Calculated properties

| compound | case | theory | remark | dopant formation energy with rutile TiO2 as source and monoclinic ZrO2 as sink [eV per Ti] | change in E_vac(dopant side) − E_vac(far side) due to doping [eV] |
|---|---|---|---|---|---|
| free-standing (001) slab of monoclinic (P21/c) ZrO2 with 6 cation layers | 1 Ti_Zr in a bare 2×1 cell of 54 Å², dopants in the first cation layer | r²SCAN+rVV10 | not checked against measurements | -0.582 | -0.09 |